crystal & space group & case & method & remark & result \\
\hline
tetragonal In2AlAs3 & I-4m2, No. 119 & - & LDA & - & G_VRH 32.09 GPa; E_Hill 82.56 GPa; elastic modulus C11 114.6 GPa; elastic modulus C12 29.15 GPa; elastic modulus C13 50.38 GPa \\
Ta4Si3Ge & Pmmm & - & PET-OMAD-S (machine-learned potential) & - & G_VRH 68.30 GPa; E_Hill 182.0 GPa \\
orthorhombic InAl3Sb2As2 & Amm2, No. 38 & on the lattice of GaAl3Sb2As2 & MACE-MPA-0 (machine-learned potential) & - & G_VRH 25.20 GPa; E_Hill 67.57 GPa; Poisson's ratio (Hill) 0.341; polycrystalline P-wave velocity 4.748 km s⁻¹; speed of sound (shear waves, polycrystal) 2.335 km s⁻¹; Debye temperature from elastic constants 262.0 K \\
tetragonal NaLaAsI & P4/mmm, No. 123 & - & PBE+D3 & doubtful & G_VRH 24.65 GPa; E_Hill 62.27 GPa; elastic modulus C11 85.36 GPa; elastic modulus C12 49.28 GPa; elastic modulus C13 10.79 GPa; elastic modulus C33 87.22 GPa \\